Calculated properties

[DFT (r2SCAN)] B4Te3SeS4 (P1) (remark: doubtful: it includes the strain energy of another functional's geometry): energy of mixing from BSeS and BTeS in the P-1 structure = 1.490 meV/atom